When Na3AsS4 (Pmn21) is calculated with PBEsol, the maximum longitudinal piezoelectric stress coefficient is 0.34 C/m2, the d33,max is 25.0 pC/N, the maximum piezoelectric voltage constant g33 is 241.1 mV m/N, the max. piezoelectric shear coefficient d_shear is 40.2 pC/N, the dh is 1.2 pC/N and the maximum electromechanical coupling coefficient k_t² is 3.7 %.
When RbNa2TbCl6 (#146) is calculated with PBEsol, the maximum longitudinal piezoelectric stress coefficient is 0.46 C/m2, the dh is 14.1 pC/N, the maximum electromechanical coupling coefficient k_t² is 5.9 %, the max. clamped-film piezoelectric constant e31,f is 0.13 C/m2 and the maximum piezoelectric energy-harvesting FOM (e31,f)²/(ε_0ε_r) is 0.2 GPa.
When Li2SO4·H2O (#4) is calculated with r²SCAN, the maximum longitudinal piezoelectric stress coefficient is 0.80 C/m2, the max. clamped-film piezoelectric constant e31,f is 0.46 C/m2, the lowest principal piezoelectric d coefficient (E ∥ polar axis) is -2.2 pC/N and the maximum thickness-shear electromechanical coupling coefficient k² is 6.5 %.
When ZrO(SO4) (zirconyl sulfate) (#119) is calculated with PBEsol, the maximum longitudinal piezoelectric stress coefficient is 1.32 C/m2, the d33,max is 10.4 pC/N, the maximum piezoelectric voltage constant g33 is 32.2 mV m/N, the max. piezoelectric shear coefficient d_shear is 18.5 pC/N, the dh is 0.0 pC/N and the maximum electromechanical coupling coefficient k_t² is 2.4 %.
When SnPO3F (tin(II) monofluorophosphate) (#9) is calculated with PBEsol, the maximum longitudinal piezoelectric stress coefficient is 0.54 C/m2, the dh is 23.7 pC/N, the maximum electromechanical coupling coefficient k_t² is 16.6 %, the maximum thickness-shear electromechanical coupling coefficient k² is 19.2 %, the max. clamped-film piezoelectric constant e31,f is 0.18 C/m2 and the maximum piezoelectric energy-harvesting FOM (e31,f)²/(ε_0ε_r) is 0.6 GPa.
We ran r²SCAN on Cs2CaSnS4 (I-42m) and found that its maximum longitudinal piezoelectric stress coefficient is 0.34 C/m2, its dh is 0.0 pC/N, its maximum electromechanical coupling coefficient k_t² is 6.4 %, its maximum thickness-shear electromechanical coupling coefficient k² is 23.9 %, its max. clamped-film piezoelectric constant e31,f is 0.61 C/m2 and its maximum piezoelectric energy-harvesting FOM (e31,f)²/(ε_0ε_r) is 5.3 GPa.
When CeZr2O6 (#29) is calculated with r²SCAN, the maximum longitudinal piezoelectric stress coefficient is 1.57 C/m2, the d33,max is 6.6 pC/N, the maximum piezoelectric voltage constant g33 is 26.6 mV m/N, the max. piezoelectric shear coefficient d_shear is 8.4 pC/N, the dh is 10.9 pC/N and the maximum electromechanical coupling coefficient k_t² is 3.9 %.
When LuBiMoO6 (#29) is calculated with PBEsol, the maximum longitudinal piezoelectric stress coefficient is 1.92 C/m2, the d33,max is 15.5 pC/N, the maximum piezoelectric voltage constant g33 is 69.4 mV m/N, the max. piezoelectric shear coefficient d_shear is 29.5 pC/N, the dh is 14.0 pC/N and the maximum electromechanical coupling coefficient k_t² is 11.4 %.
We ran PBEsol on Ba2BiO2(AsO4) (Cmc21) and found that its maximum longitudinal piezoelectric stress coefficient is 0.36 C/m2, its d33,max is 3.1 pC/N, its maximum piezoelectric voltage constant g33 is 27.2 mV m/N, its max. piezoelectric shear coefficient d_shear is 13.0 pC/N, its dh is 5.9 pC/N and its maximum electromechanical coupling coefficient k_t² is 0.8 %.
When CaMgFeH6 (#216) is calculated with PBE, the maximum longitudinal piezoelectric stress coefficient is 1.25 C/m2, the d33,max is 16.5 pC/N, the maximum piezoelectric voltage constant g33 is 90.8 mV m/N, the max. piezoelectric shear coefficient d_shear is 28.6 pC/N, the dh is 0.0 pC/N and the maximum electromechanical coupling coefficient k_t² is 8.1 %.
We ran r²SCAN on LaCeTaO6 (#150) and found that its maximum longitudinal piezoelectric stress coefficient is 0.74 C/m2, its max. clamped-film piezoelectric constant e31,f is 1.58 C/m2 and its dh is 0.0 pC/N.
We ran r²SCAN on CaHAsO4 (#1) and found that its maximum longitudinal piezoelectric stress coefficient is 0.39 C/m2, its d33,max is 3.4 pC/N, its maximum piezoelectric voltage constant g33 is 48.7 mV m/N, its max. piezoelectric shear coefficient d_shear is 4.4 pC/N, its dh is 2.6 pC/N and its maximum electromechanical coupling coefficient k_t² is 1.5 %.
We ran PBEsol on NaPbF3 (#161) and found that its maximum longitudinal piezoelectric stress coefficient is 1.07 C/m2, its d33,max is 29.4 pC/N, its maximum piezoelectric voltage constant g33 is 181.0 mV m/N, its max. piezoelectric shear coefficient d_shear is 52.6 pC/N, its dh is 19.2 pC/N and its maximum electromechanical coupling coefficient k_t² is 14.9 %.
We ran LDA on NaAlSiS4 (#82) and found that its maximum longitudinal piezoelectric stress coefficient is 0.46 C/m2, its d33,max is 18.9 pC/N, its maximum piezoelectric voltage constant g33 is 217.4 mV m/N, its max. piezoelectric shear coefficient d_shear is 78.4 pC/N, its dh is 0.0 pC/N and its maximum electromechanical coupling coefficient k_t² is 5.4 %.
We ran r²SCAN on CsSbP2S6 (#4) and found that its maximum longitudinal piezoelectric stress coefficient is 0.31 C/m2, its d33,max is 18.9 pC/N, its maximum piezoelectric voltage constant g33 is 196.8 mV m/N, its max. piezoelectric shear coefficient d_shear is 30.1 pC/N, its dh is 14.7 pC/N and its maximum electromechanical coupling coefficient k_t² is 5.1 %.
When BiTiSbO6 (#149) is calculated with r²SCAN, the maximum longitudinal piezoelectric stress coefficient is 0.37 C/m2, the d33,max is 4.5 pC/N, the maximum piezoelectric voltage constant g33 is 12.6 mV m/N, the max. piezoelectric shear coefficient d_shear is 13.6 pC/N, the dh is 0.0 pC/N and the maximum electromechanical coupling coefficient k_t² is 0.1 %.